DFT results

## WMo2Si6 (001) surface in C222, #21, slab thickness = 6.6 Å
DFT-PBE results
workfunction: 4.22 eV

## PtTe in R-3m, #166, two-dimensional crystal, 1-layer slab
DFT-r2SCAN results
workfunction: 4.75 eV

## TiNbSi4 (010) surface in P21/m, #11, slab thickness = 5.4 Å
r2SCAN+rVV10 results
workfunction: 4.63 eV

## Ga2CO (11-20) surface in P3m1, #156, slab thickness = 5.0 Å
PW91 results
remark: doubtful
workfunction: 4.85 eV

## PtSn2, (111) film, about 11 Å thick
DFT-PBE results
workfunction: 4.12 eV

## SnMoS4 in Cm, #8, two-dimensional crystal, 2-layer slab
PBE+D3(BJ) results
workfunction: 5.91 eV

## ZrGeSi in C2/c, (001) surface, 6.8 Å film
DFT-PBEsol results
workfunction: 3.66 eV

## Si3CSn2 (010) surface in Imm2, #44, slab thickness = 17.7 Å
DFT-PBEsol results
workfunction: 4.43 eV

## B2 LiHg (110) surface, slab thickness = 4.6 Å
DFT-PBEsol results
workfunction: 3.43 eV

## WMo2C3 (010) surface in Cm, #8, slab thickness = 8.7 Å
DFT-r2SCAN results
workfunction: 4.40 eV

## tetragonal ZrAl3 (100) surface, slab thickness = 10.0 Å
DFT-r2SCAN results
workfunction: 4.33 eV
measured: ZrAl3 (phase not stated): work function = 3.31 eV (1400 K, approximate)

## RuNiSi2 in P21, (001) surface, 4.6 Å film
DFT (LDA) results
workfunction: 4.71 eV

## Pt2Ni3, (100) film, about 8 Å thick ({211} on the underlying cubic axes), with Au for the outermost Pt
DFT (LDA) results
workfunction: 5.29 eV

## PtNi2, slab model of the (001) surface, slab thickness ca. 12 Å, Miller indices {110} in the underlying cubic lattice, Cu substitution at the outermost Ni positions
DFT-PBEsol results
workfunction: 4.58 eV

## ScB2, slab model of the (11-20) surface, ~11 Å thick, outermost Sc replaced by Hf
DFT-r2SCAN results
workfunction: 4.13 eV

## Ni2PAs in P-6m2, (11-20) surface, 7.0 Å film
MS2 results
workfunction: 5.10 eV

## CoNi2Si6 (100) surface in Immm, #71, slab thickness = 7.6 Å
DFT-r2SCAN results
workfunction: 5.02 eV

## LiFeAs in P4/nmm, (100) surface, 9.3 Å film
DFT-PBEsol results
remark: doubtful
workfunction: 4.21 eV

## GeGaSbTe4, In substituting for Ge in a sheet, 1 in 4
DFT-PBEsol results
remark: doubtful
workfunction: 4.89 eV

## RuCo (11-20) surface in R-3m, #166, slab thickness = 7.7 Å
DFT-PBEsol results
remark: not the ground state
workfunction: 4.53 eV

## Pt2SiGe (010) surface in Pmc21, #26, slab thickness = 6.1 Å
DFT-PBE results
workfunction: 4.75 eV

## mackinawite (FeS) in P4/nmm, #129, two-dimensional crystal, 1-layer slab
rVV10 results
workfunction: 4.95 eV

## TiVO4 (010) surface in Cmmm, #65, slab thickness = 13.2 Å
vdW-DF2 results
workfunction: 5.81 eV

## TiW6 (110) surface in C2/m, #12, slab thickness = 4.3 Å
DFT-r2SCAN results
workfunction: 4.50 eV

## IrCS4 (010) surface in P21/c, #14, slab thickness = 5.7 Å
DFT-PBEsol results
workfunction: 4.71 eV

## TiSi, slab model of the (010) surface, ~9 Å thick, outermost Si replaced by Al
DFT-PBE results
workfunction: 4.21 eV

## In2SbBi in P21/m, (010) surface, 4.8 Å film
DFT (LDA) results
workfunction: 4.43 eV

## FeNi4 (001) surface in Immm, #71, slab thickness = 6.1 Å
DFT (LDA) results
workfunction: 4.98 eV
measured: FeNi4 (Fm-3m): work function = 5 eV

## CoFe, slab model of the (001) surface, ≈8-Å-thick layer, film plane {110} in the underlying cubic frame
DFT-PBEsol results
workfunction: 4.93 eV

## Cu (111) surface, slab thickness = 6.2 Å
RPBE results
workfunction: 4.47 eV
measured: work function = 4.94 eV (single crystal, (111) face, clean surface)

## Al (311) surface, slab thickness = 6.1 Å
DFT (LDA) results
workfunction: 4.11 eV
measured: Al (Fm-3m): work function = 4.3 eV (approximate)

## NaYBi in I4/mmm, (100) surface, 9.0 Å film
WC results
workfunction: 2.60 eV